{"formula": "hydroxylated alpha-Al2O3 (0001) carrying 15.3 × 10¹⁴ bridging OH/cm²", "case": "band of the O-H stretch of hydrogen-bonded OH bonded to two Al and Hf (one mode per cell) at the reacting site after the step O-H* + Hf(OMe)4 → O-Hf(OMe)3* + MeOH, in-plane cell area of 1.4 nm²", "xc": "r2SCAN+rVV10", "remark": "not checked against measurements; the product may have lower forms", "infrared band strength per cell for out-of-plane polarisation [km/mol]": 1.8}